First-principles data

Task: estimate the harmonic transition-state theory on RPBE//rev-vdW-DF2 result for the reaction Cu(cod)* → Cu* + cod* on Al/Cu-terminated η2-CuAl(001) (axes b < c < a) (cod: 1,5-cyclooctadiene).
Answer: log10 of the forward rate constant in s⁻¹ at 200 °C 7.2, log10 of the forward rate constant in s⁻¹ at 300 °C 8.2, log10 of the forward rate constant in s⁻¹ at 400 °C 8.9 and base-10 logarithm of the per-site reverse rate constant in s⁻¹ at 300 °C and unit coverages 6.8

Q: What does harmonic transition-state theory on RPBE//rev-vdW-DF2 give for the reaction AlH(CH3)2* → AlH(CH3)* + CH3* on Al/Ir-terminated IrAl(110) precovered with 15.6 Ir per nm² (1.02 nm² cell) (remark: a bond is so stretched that an adsorbate may be little more than its pieces; a pose with a barely broken bond is lower; an adsorbed state may be short-lived; it may split as it lands; further bonds break past the saddle)?
A: The log10 of the forward rate constant in s⁻¹ at 200 °C is 8.8, the log10 of the forward rate constant in s⁻¹ at 300 °C is 9.4 and the log10 of the forward rate constant in s⁻¹ at 400 °C is 9.9.

Task: estimate the harmonic transition-state theory on rev-vdW-DF2 result for the reaction Al(CH3CH(CH2)CH3)2* → Al(CH3CH(CH2)CH3)* + CH3CH(CH2)CH3* on Al/Cu-terminated θ-CuAl2(101) (remark: this method missed its lab check on barriers).
Answer: log10 of the forward rate constant in s⁻¹ at 200 °C 7.2, log10 of the forward rate constant in s⁻¹ at 300 °C 8.1, log10 of the forward rate constant in s⁻¹ at 400 °C 8.8 and base-10 logarithm of the per-site reverse rate constant in s⁻¹ at 300 °C and unit coverages 7.7

Task: estimate the harmonic transition-state theory on RPBE//rev-vdW-DF2 result for CH3CH2OH(ads) → CH2CH2OH(ads) + H(ads) on Ru(0001) at a CO precoverage of 9.8 nm⁻² (1.02 nm² cell) (remark: the reactant is unbound in this method, so this means little).
Answer: log10 of the forward rate constant in s⁻¹ at 200 °C -4.0, log10 of the forward rate constant in s⁻¹ at 300 °C -1.2 and log10 of the forward rate constant in s⁻¹ at 400 °C 0.8

Q: What does harmonic transition-state theory on RPBE//rev-vdW-DF2 give for the surface reaction SiH3Cl* → SiH2Cl* + H* over NiSi(111) (Ni/Si termination) at a Me-amd coverage of 1.9 per nm² (1.54 nm² cell, Me-amd: N,N'-dimethylacetamidinate) (remark: an adsorbed state may be short-lived; the layer rearranges into a higher form than its reference, and a lower one may exist; the search may have missed a lower arrangement of the layer; the barrier may be too low, as DFT didn't follow the whole path; getting through the layer probably has a higher barrier)?
A: The log10 of the forward rate constant in s⁻¹ at 200 °C is 10.7, the log10 of the forward rate constant in s⁻¹ at 300 °C is 10.8 and the log10 of the forward rate constant in s⁻¹ at 400 °C is 10.9.

Q: What does harmonic transition-state theory on RPBE//rev-vdW-DF2 give for the reaction Ir(EtCp)(cod)* → Ir(cod)* + (EtCp)* on Ir(211) precovered with 1.1 (EtCp) per nm² (1.82 nm² cell, cod: 1,5-cyclooctadiene) (remark: the layer rearranges into a higher form than its reference, and a lower one may exist; an adsorbate's ring lies on the surface, and has nearly left its metal; the barrier may be far too high, as the path may not begin at the reactant's lowest pose; the search may have missed a lower arrangement of the layer; the path may rise further; only an estimate, as no saddle converged; may be too fast, as any rise to the separated fragments isn't counted; the reactant is unbound in this method, so this means little)?
A: The log10 of the forward rate constant in s⁻¹ at 200 °C is 1.7, the log10 of the forward rate constant in s⁻¹ at 300 °C is 4.1 and the log10 of the forward rate constant in s⁻¹ at 400 °C is 5.8.

Task: estimate the harmonic transition-state theory on RPBE//rev-vdW-DF2 result for dissociation of adsorbed Al(N(CH3)2)2(Cp) into Al(N(CH3)2)(Cp) and N(CH3)2, both adsorbed, on Al-terminated RuAl(100) (remark: an adsorbate's ring lies on the surface, and has nearly left its metal).
Answer: log10 of the forward rate constant in s⁻¹ at 200 °C 6.2, log10 of the forward rate constant in s⁻¹ at 300 °C 7.5 and log10 of the forward rate constant in s⁻¹ at 400 °C 8.4

Q: What does harmonic transition-state theory on r2SCAN+rVV10//rev-vdW-DF2 give for RhCl(CO)2* → Rh(CO)2* + Cl* on Rh(111) precovered with 11.9 Al/nm² (1.01 nm² cell) (remark: the same calculation in rev-vdW-DF2 missed its lab check on clean surfaces' barriers; a bond is so stretched that an adsorbate may be little more than its pieces; an adsorbed state may be short-lived; it may split as it lands; the search may have missed a lower arrangement of the layer; the slab's lower magnetic state isn't used; may be too fast, as any rise to the separated fragments isn't counted)?
A: The log10 of the forward rate constant in s⁻¹ at 200 °C is 12.1, the log10 of the forward rate constant in s⁻¹ at 300 °C is 12.2 and the log10 of the forward rate constant in s⁻¹ at 400 °C is 12.3.

Q: What does harmonic transition-state theory on rev-vdW-DF2 give for the reaction Hf(CH3)(Cp)* → Hf(Cp)* + CH3* on Si-terminated HfSi(210) (axes b < c < a) (remark: this method missed its lab check on barriers)?
A: The log10 of the forward rate constant in s⁻¹ at 200 °C is -1.8, the log10 of the forward rate constant in s⁻¹ at 300 °C is 0.8, the log10 of the forward rate constant in s⁻¹ at 400 °C is 2.6 and the base-10 logarithm of the per-site reverse rate constant in s⁻¹ at 300 °C and unit coverages is 9.7.

Task: estimate the harmonic transition-state theory on optB88-vdW//rev-vdW-DF2 result for the bond-breaking step SiFN(CH3)2* → N(CH3)2* + SiF* on C54-TiSi2(131) (a < b < c) terminated in Si/Ti (remark: the same calculation in rev-vdW-DF2 missed its lab check on barriers).
Answer: log10 of the forward rate constant in s⁻¹ at 200 °C 9.5, log10 of the forward rate constant in s⁻¹ at 300 °C 10.2, log10 of the forward rate constant in s⁻¹ at 400 °C 10.7 and base-10 logarithm of the per-site reverse rate constant in s⁻¹ at 300 °C and unit coverages 10.9

Q: What does harmonic transition-state theory on RPBE//rev-vdW-DF2 give for the reaction Ta(NH2)Cp(CO)2* → TaCp(NH)(CO)2* + H* on N-terminated ε-TaN(10-11)?
A: The log10 of the forward rate constant in s⁻¹ at 200 °C is 7.8, the log10 of the forward rate constant in s⁻¹ at 300 °C is 8.6, the log10 of the forward rate constant in s⁻¹ at 400 °C is 9.2 and the base-10 logarithm of the per-site reverse rate constant in s⁻¹ at 300 °C and unit coverages is -0.2.

Q: What does harmonic transition-state theory on optB88-vdW//rev-vdW-DF2 give for the reaction Co(tmeda)Cl2* + SiI3* → Co(tmeda)Cl* + SiClI3* on Si-terminated CoSi2(111) (tmeda: tetramethylethylenediamine) (remark: the same calculation in rev-vdW-DF2 missed its lab check on barriers; close to its periodic image, so may depend on the cell's size; the path may rise further; the barrier may be far too high, as the path may not begin at the reactant's lowest pose; only an estimate, as no saddle converged)?
A: The 200 °C forward rate constant per site at unit coverages, log10(k/s⁻¹) is -5.3, the 300 °C forward rate constant per site at unit coverages, log10(k/s⁻¹) is -2.2 and the 400 °C forward rate constant per site at unit coverages, log10(k/s⁻¹) is 0.0.

Q: What does harmonic transition-state theory on optB88-vdW//rev-vdW-DF2 give for the Si3H8* → SiH3SiHSiH3* + H* step on Si-terminated Mo3Si(110) at a N(CH3)2 precoverage of 3.7 nm⁻² (1.35 nm² cell) (remark: the same calculation in rev-vdW-DF2 missed its lab check on clean surfaces' barriers; the layer rearranges into a higher form than its reference, and a lower one may exist; an adsorbate has partly split; the search may have missed a lower arrangement of the layer)?
A: The log10 of the forward rate constant in s⁻¹ at 200 °C is 11.9, the log10 of the forward rate constant in s⁻¹ at 300 °C is 12.2, the log10 of the forward rate constant in s⁻¹ at 400 °C is 12.3 and the base-10 logarithm of the per-site reverse rate constant in s⁻¹ at 300 °C and unit coverages is 8.5.

Task: estimate the harmonic transition-state theory on rev-vdW-DF2 result for the surface step NH3* + F* → NH2* + HF* on the Si/Ti-terminated (0001) face of Ti5Si3 (remark: this method missed its lab check on barriers; the program warned about an electronic state).
Answer: 200 °C forward rate constant per site at unit coverages, log10(k/s⁻¹) -7.9, 300 °C forward rate constant per site at unit coverages, log10(k/s⁻¹) -4.1, 400 °C forward rate constant per site at unit coverages, log10(k/s⁻¹) -1.4 and base-10 logarithm of the per-site reverse rate constant in s⁻¹ at 300 °C and unit coverages 9.5

Q: What does harmonic transition-state theory on RPBE//rev-vdW-DF2 give for the reaction Hf(N(CH3)2)3(NH3)* → Hf(N(CH3)2)2(NH3)* + N(CH3)2* on Hf/N-terminated HfN(100)?
A: The log10 of the forward rate constant in s⁻¹ at 200 °C is 8.9, the log10 of the forward rate constant in s⁻¹ at 300 °C is 9.8, the log10 of the forward rate constant in s⁻¹ at 400 °C is 10.5 and the base-10 logarithm of the per-site reverse rate constant in s⁻¹ at 300 °C and unit coverages is -0.3.

Task: estimate the harmonic transition-state theory on optB88-vdW//rev-vdW-DF2 result for the reaction CH3OH* + I* → CH3O* + HI* on Mo(110) precovered with 5.3 I per nm² (1.12 nm² cell) (remark: the same calculation in rev-vdW-DF2 missed its lab check on clean surfaces' barriers; the layer rearranges into a higher form than its reference, and a lower one may exist).
Answer: 200 °C forward rate constant per site at unit coverages, log10(k/s⁻¹) 0.0, 300 °C forward rate constant per site at unit coverages, log10(k/s⁻¹) 2.2, 400 °C forward rate constant per site at unit coverages, log10(k/s⁻¹) 3.7 and base-10 logarithm of the per-site reverse rate constant in s⁻¹ at 300 °C and unit coverages 6.8